Simulation summary

r2SCAN+rVV10 run on amorphous SiO₂ surface model (OH coverage = 4.1 nm⁻²), band of the bend of OH bonded to Si (the lower in wavenumber of 2 such; 4 modes per cell) at the reacting site before the step O-H* + SiMe3Cl → O-SiMe3* + HCl, A_cell = 1.5 nm² (remark: such values missed their lab check in r2SCAN+rVV10; one small patch, and a learned potential made the glass) finished: harmonic wavenumber (intensity-weighted mean) = 872 cm-1